Calculations on an O atom (bonded to 2 In and 2 Zn; 2.89 Å from the defect) at interstitial H (charge -1; as a hydroxyl; nearest metals Zn at 2.3 Å, Zn at 2.5 Å, Zn at 2.6 Å, In at 2.9 Å and Zn at 2.9 Å) in amorphous In-Ga-Zn oxide (In:Ga:Zn = 1:1:2) with HSE06 on r2SCAN geometries (remark: such values missed their lab check; a learned potential made the glass; it may ionize in a larger cell; metals trap two of the electrons, and in HSE06 such forms are almost never as stable as charge +1; includes a lasting rearrangement of the glass) yield a ¹⁷O QCC (C_Q) of -2.11 MHz.